Simulation summary

We ran r²SCAN+rVV10 on CsGdHgTe3 [Cmcm] and found that its vertical energy gap from the conduction band edge to the next band up is 0.34 eV, its minimum energy spacing between the highest and second-highest valence bands near the band edge is 0.11 eV, its minimum eigenvalue of the hole effective-mass tensor is 0.19 m_0, its hole effective mass in the heaviest direction is 2.26 m_0, its absolute VBM offset between spin channels is 0.00 eV and its VB1–VB2 splitting at the VBM is 0.17 eV.

We ran r2SCAN on CuZn2GaS4 [I-42m] and found that its vertical energy gap from the conduction band edge to the next band up is 1.03 eV, its minimum energy spacing between the highest and second-highest valence bands near the band edge is 0.02 eV, its minimum eigenvalue of the hole effective-mass tensor is 1.04 m_0, its hole effective mass in the heaviest direction is 1.18 m_0, its absolute VBM offset between spin channels is 0.00 eV and its VB1–VB2 splitting at the VBM is 0.08 eV.